Computed values

With r2SCAN+D4, we obtain for the GaTeI (111) surface in P21/c, monoclinic a surface energy γ of 0.22 J/m^2. With r2SCAN+rVV10, we obtain for Ac2MgIr in Fm-3m a B0 of 60 GPa. Calculations on the Cu11Hg4Si5Te20 (001) surface in I-42m, tetragonal with RPBE yield a DFT-RPBE CO adsorption energy of -0.47 eV. With r2SCAN+U, we obtain for Ba2CoO4 in P21/c, monoclinic a ΔEf of -2.26 eV per atom. Calculations on 2H-CuScO2 in P63/mmc with r²SCAN yield a density of 4.59 g/cm3, an energy relative to competing phases of 12 meV atom⁻¹ and an E_coh per atom of 5.99 eV per atom. With r²SCAN, we obtain for Ti7N9 in P4/mmm a B0 of 235 GPa. With r2SCAN+rVV10, we obtain for Al7Sb5Te3 in R3m, rhombohedral a cell volume per atom of 30.0 Å³ per atom. With r²SCAN, we obtain for Hf3C2S2 in R-3m a B0 of 67 GPa.